* zincblende InN, +1.2% (001) biaxial strain: HSE06 calculated band gap 0.4 eV [experimental value: unstrained InN (zincblende, F-43m): band gap 0.61 eV (direct)]
* CsYTe2 [P-3m1]: PBEsol elastic constant C13 17.65 GPa, elastic constant C33 62.70 GPa, elastic constant C44 16.98 GPa, Poisson's ratio (Hill average) 0.266, longitudinal speed of sound in a polycrystal 3.128 km/s, transverse speed of sound in a polycrystal 1.767 km/s
* Nb2CrMn [Fm-3m], ε_[001] = +1%, uniaxial: HISS density of states within about 0.2 eV of the Fermi level 0.494 states/eV per atom, mean Fermi velocity 5.924 10⁵ m/s, energy relative to the unstrained cell 1.808 meV/atom, uniaxial stress, positive in tension 4.043 GPa
* SbS2 [C2/m], +0.5% (001) biaxial strain: LDA volume 22 Å³ per atom
* Hg4Se3Te [R-3m]: PBEsol (remark: doubtful) density of states within about 0.2 eV of the Fermi level 0.447 states/eV per atom
* Co2AuIn [P4/mmm]: PBEsol longitudinal speed of sound in a polycrystal 4.416 km/s, transverse speed of sound in a polycrystal 2.115 km/s, elastic Debye temperature 292.9 K
* ZrNbMoP3 [R3], on the lattice of TaNbMoP3: PBEsol density of states within about 0.2 eV of the Fermi level 0.192 states/eV per atom
* BaHSBr [P6_3mc]: PBEsol (remark: without LO-TO splitting) highest zone-center phonon frequency 2614 cm⁻¹